Computed values

HSE06 on r2SCAN geometries run on Ge (Fd-3m) with Mg on 1.56% of the Ge sites (6.8×10²⁰ cm⁻³), periodic array of neutral dopants, at the undoped r2SCAN lattice, no spin-orbit coupling, conduction band edge taken at L (remark: not checked against measurements; the band edge that is followed isn't the host's outermost in this method) finished: calculated bandgap of the undoped material = 0.734 eV
HSE06 on r2SCAN geometries run on Mn-doped In2O3 (Ia-3, 9.5×10²⁰ cm⁻³, 3.12% of In sites substituted), ordered array of neutral impurities, 6 nearest-neighbor O, pure host's r2SCAN lattice, local symmetry 2, spin-orbit coupling neglected (remark: not checked against measurements) finished: calculated bandgap of the undoped material = 2.587 eV
r2SCAN on r2SCAN+rVV10 geometries run on 2H-WSe2 (P63/mmc) doped on the Se site to Br/(Br + Se) = 6.25% (2.0×10²¹ cm⁻³), bulk layered host at its undoped r2SCAN+rVV10 lattice constants, regularly spaced neutral dopants, without spin-orbit effects (remark: not checked against measurements) finished: calculated bandgap of the undoped material = 1.136 eV
r²SCAN run on Ge-substituted ZnO (P63mc, Zn-site dopant fraction 6.25%, dopant concentration 2.6×10²¹ cm⁻³), neutral dopant superlattice, lattice fixed at the undoped r2SCAN value, C_s site, without SOC (remark: not checked against measurements) finished: calculated bandgap of the undoped material = 1.232 eV, calculated energy gap between the highest occupied and lowest unoccupied bands of the doped cell on the k-point mesh = 1.299 eV
HSE06 on r2SCAN geometries run on O-substituted 4H-SiC (P63mc, 6.25% of Si atoms replaced, dopant density 3.0×10²¹ cm⁻³), uncharged dopants in a regular array, each on a quasi-cubic site next to 4 carbon atoms, r2SCAN lattice as before doping, mirror-only site symmetry, SOC ignored (remark: not checked against measurements) finished: calculated bandgap of the undoped material = 3.137 eV
LAK on r2SCAN geometries run on c-BN:C (F-43m) with C_N on 1.56% of N sites, 1.3×10²¹ cm⁻³, neutral dopants in a periodic supercell, lattice constants fixed at the undoped r2SCAN values, 3m site symmetry, without SOC (remark: not checked against measurements) finished: calculated bandgap of the undoped material = 5.527 eV
TASK on r2SCAN geometries run on substitutionally Br-doped w-CdSe (P6₃mc), Br_Se at 2.78% site fraction of the Se sublattice, 4.9×10²⁰ cm⁻³, neutral dopants in a periodic supercell, lattice constants fixed at the undoped r2SCAN+rVV10 values, without SOC (remark: not checked against measurements) finished: calculated bandgap of the undoped material = 2.083 eV
HSE06 on r2SCAN geometries run on InGaZnO4 (R3m) with Re on 11.1% of the Zn sites (1.4×10²¹ cm⁻³), crystal with Ga and Zn in separate layers, periodic array of neutral dopants, at the undoped r2SCAN lattice, site symmetry 1, no spin-orbit coupling (remark: not checked against measurements) finished: calculated bandgap of the undoped material = 2.995 eV
TASK on r2SCAN geometries run on InAlP2 (P-4m2) with Si on 3.12% of the In sites (3.4×10²⁰ cm⁻³), ordered alloy, periodic array of neutral dopants, at the undoped r2SCAN lattice, no spin-orbit coupling (remark: not checked against measurements; the band edge that is followed isn't the host's outermost in this method) finished: calculated bandgap of the undoped material = 2.574 eV
TASK on r2SCAN geometries run on Si3Ge (P-4m2) with Tl on 4.17% of the Si sites (1.5×10²¹ cm⁻³), ordered alloy, periodic array of neutral dopants, site beside 2 Si and 2 Ge, at the undoped r2SCAN lattice, site symmetry mm2, no spin-orbit coupling (remark: not checked against measurements) finished: calculated bandgap of the undoped material = 0.756 eV